## Ga₂In₅P₃As₄ (R3m)
DFT-PBEsol results
bulk modulus B: 62 GPa

## CrIr (Pmma)
r²SCAN+SOC results
density of electronic states g(E) within roughly 0.2 eV on either side of the Fermi level: 0.856 states/eV per atom
mean magnitude of the group velocity on the Fermi surface: 3.688 10⁵ m/s

## tetragonal IrV
optB88-vdW results
lowest optical-branch frequency at the BZ center (negative for an imaginary mode): 163.4 cm⁻¹

## GeSi3 (R3m), +0.8% biaxial strain in the (0001) plane
PET-OMAD-S (machine-learned potential) results
volume per atom: 20.8 Å^3/atom

## ZrSiC₂ (P3m1), at 7.5 GPa
DFT-r2SCAN results
remark: without LO-TO splitting
top zone-centre optical mode: 822 cm⁻¹

## ordered GaP₀.₈Sb₀.₂ (R3m), at 1.5 GPa
SG4 results
lowest optical-branch frequency at the BZ center (negative for an imaginary mode): 36.81 cm⁻¹

## cubic perovskite YbCsCl₃, +1.6% uniaxial strain along [110]
SG4 results
remark: 4f levels left out
computed minimum direct band gap: 5.580 eV

## HfFeGa5 (P4/mmm), -3.6% uniaxial strain along [100], other dimensions held
DFT-r2SCAN results
mean nearest-neighbor separation: 2.501 Å
minimum distance from Ga to its nearest neighbors: 2.351 Å
longest Ga–X distance (X = first-shell neighbor): 2.881 Å